Simulation summary

Sr4PdAu (C2/c) by r2SCAN+rVV10 => free-carrier plasma frequency 2.82 eV, Fermi-surface rms average of vF 4.19 ×10⁵ m/s, resistivity–mean free path product (ρλ) 28.0 ×10⁻¹⁶ Ω m², lowest plasma frequency ωp 2.23 eV, plasma frequency along the direction where it is highest 3.16 eV, resistivity × MFP along the best axis 23.6 ×10⁻¹⁶ Ω m²
CaSb2F8 (C2/m, No. 12) by r2SCAN+rVV10 shifted to the HSE06 gap => refractive index at 589 nm at 16° to the c axis 1.60, refractive index n along [010] at λ = 589 nm 1.67, n (λ = 589 nm, E at 33° to a) 1.68
Ca6Al3Si8N18 (P1, No. 1) by r2SCAN => effective DOS Nv (T = 300 K) 1.6e+20 cm⁻³, splitting between the top valence band and the next same-spin band 0.21 eV, energy distance to the opposite-spin VBM 0.07 eV
Sc-Pd-Zn compound Sc2PdZn (Fm-3m, No. 225) by r2SCAN => volume per atom 18.2 A^3/atom
Y2Rh4Pt2B (yttrium rhodium platinum boride) (I4/mmm, No. 139) by r2SCAN => mean Y Bader volume 12.7 Å^3, mean Rh Bader volume 17.1 Å^3, mean Pt Bader volume 19.6 Å^3, mean B Bader volume 6.0 Å^3
Ba2La4Bi3N2 (I4/mmm) by r2SCAN+rVV10 => shear modulus 26.8 GPa, tensile modulus 68.5 GPa, Poisson coefficient 0.28, crystallographic density Dx 7.04 g/cm³, inverse volume compressibility 51.1 GPa, elastic anisotropy (universal index) 0.77
YCu4Si3 (yttrium copper silicide) (P4/mmm, No. 123) by r2SCAN => nearest-neighbour spacing d(Si–Si) 2.32 Å, closest Cu–Si contact distance 2.37 Å, closest Y–Si contact distance 3.04 Å
La2AuSi (lanthanum gold silicide) (P2_1/m, No. 11) by r2SCAN => real part of the dielectric constant at a wavelength of 633 nm 1.2, imaginary dielectric function ε2(633 nm) 19